Simulation summary

[r2SCAN] monoclinic Fe3PdP8 (space group P2/m): volume per atom = 13.4 Å3/atom
[r²SCAN+rVV10] C14H16CuF6N8O6S2 (space group P-1): volume per atom = 10.3 Å3/atom
[r2SCAN] BaCaAuSi3 (space group Fmmm): volume per atom = 24.0 Å3/atom
[r²SCAN+rVV10] RbNa5I6 (space group C2/m): volume per atom = 35.4 Å3/atom
[r2SCAN] SrCoPdAl5 (space group Imm2): volume per atom = 18.2 Å3/atom
[r2SCAN] orthorhombic Hf2SnF11 (space group Ibam): volume per atom = 14.2 Å3/atom
[r²SCAN+rVV10] Y6AgTe3Se2 (space group C2/m): volume per atom = 26.8 Å3/atom
[r2SCAN] Y3Rh3Ga8 (space group Immm): volume per atom = 17.8 Å3/atom
[r2SCAN] monoclinic Yb2O2(SO4) (space group C2/c): volume per atom = 11.3 Å3/atom
[r2SCAN] orthorhombic ZrCuAg2 (space group Pmm2): volume per atom = 17.2 Å3/atom
[r2SCAN] monoclinic CsKMoO4 (space group P21/m): volume per atom = 22.9 Å3/atom
[r2SCAN] AgPd2Rh3Se8 (space group R3m): volume per atom = 20.8 Å3/atom
[r²SCAN+rVV10] hexagonal CrSeS (space group P-6m2): volume per atom = 18.6 Å3/atom
[r²SCAN+rVV10] tetragonal Ba2Sr5Bi3P2 (space group I4/mmm): volume per atom = 39.6 Å3/atom
[r2SCAN] monoclinic Pa2CTe2 (space group C2/m): volume per atom = 25.2 Å3/atom
[r²SCAN+U] HgInNpI6 (space group P312): volume per atom = 52.5 Å3/atom